{"compound": "amorphous SiO2 after drying, with exposed, strained Si and a free OH coverage of 1.4 per nm²", "system": "MoOCl4 adsorbed, slab cell with a surface area of 1.45 nm²", "method": "transition-state theory on ωB97M-V//r²SCAN+rVV10", "remark": "not checked against measurements; one patch of a glass that a learned potential made; the slab has a lower form", "kB T² d ln k_des/dT for molecular desorption at 250 °C [eV]": 0.78, "log10 k_des (k_des in s⁻¹) for desorption of the intact molecule at 150 °C": 8.2, "log10 k_des (k_des in s⁻¹) for desorption of the intact molecule at 250 °C": 10.0, "log10 k_des (k_des in s⁻¹) for desorption of the intact molecule at 350 °C": 11.2, "log10 k_des (k_des in s⁻¹) for desorption of the intact molecule at 450 °C": 12.0}
{"compound": "a-InGaZnO4 obtained at a quenching rate of 270 K ps⁻¹", "system": "O atom (bonded to 3 In; 2.77 Å from the defect) at an O vacancy holding two H (charge +2; as one H on metal and a hydroxyl; the missing O was bonded to 2 In and 2 Zn; nearest metals Zn at 1.7 Å, Zn at 1.9 Å, In at 2.9 Å, In at 3.4 Å and Ga at 3.5 Å)", "method": "DFT (r2SCAN)", "remark": "such values missed their lab check; a learned potential made the glass; includes a lasting rearrangement of the glass", "¹⁷O QCC (C_Q) [MHz]": 6.62, "electric-field-gradient (EFG) asymmetry η": 0.52}
{"compound": "a-HfO2 slab with 6.7 surface OH per nm²", "system": "reaction O-H* + HfCp2Me2 → O-Hf(C5H5)Me2* + CpH (HfCp2Me2 = bis(cyclopentadienyl)dimethylhafnium), 1.19 nm² surface unit cell, gas-phase pressure of 10 Pa", "method": "transition-state theory on ωB97M-V//r²SCAN+rVV10", "remark": "r2SCAN+rVV10 missed its lab check on sticking probabilities; one patch of a glass that a learned potential made; with estimated vibrations", "log10 of the rate constant from the adsorbed state in s⁻¹ at 250 °C": -1.7}
{"compound": "bare ruthenium(0001)", "system": "tricarbonyl(trimethylenemethane)ruthenium adsorbed on a full inhibitor layer of benzaldehyde (bound by benzaldehyde → C7H5O* + ½ H2; 2.5 per nm²), less one molecule per cell,, 1.57 nm² surface unit cell, gas-phase pressure of 10 Pa", "method": "transition-state theory on optB88-vdW//r²SCAN+rVV10", "remark": "not checked against measurements; it binds more strongly between the inhibitors; with estimated vibrations", "log10 of the equilibrium fractional coverage by the intact molecule at 250 °C, ignoring reactions": -6.1}
{"compound": "dimer-reconstructed Si(100)-(2×1) surface with each dimer atom capped by one Cl", "system": "etch step (*Ge)2SiCl2 + Cl2(g) → (*Ge)SiCl3 + *GeCl (Cl2 breaking the Si-Ge back bond; once the site has reacted with 1 Cl2; Ge in place of three of the site's Si neighbours), A = 1.18 nm² per surface cell", "method": "r²SCAN+rVV10", "remark": "includes the strain of a crowded layer", "ΔZPE of activation from the adsorbed state [eV]": 0.00, "zero-point energy correction to the transition-state energy, relative to the separated reactants [eV]": 0.01, "zero-point energy change upon adsorption prior to reaction [eV]": 0.02, "reaction ZPE change, ΔZPE_rxn (product minus separated reactants) [eV]": 0.04}